Simulation summary

| Crystal | Space group | System | Theory | Result |
|---|---|---|---|---|
| Ir4WMo3Zr4Hf4 | No. 215 | biaxial ε_∥ = -1.5%, (001) plane | HSE06 | average volume per atom 17 A^3/atom |
| CrCsSO6 | No. 149 | lattice parameters set to CsMoSO6 values | evGW0@r²SCAN | theoretical E_gap 2.0 eV |
| Al2CoY | No. 63 | - | r2SCAN | E_f -0.5 eV per atom |
| V7Nb6 | No. 166 | - | PET-OMat-S (machine-learned potential) | average volume per atom 16 A^3/atom |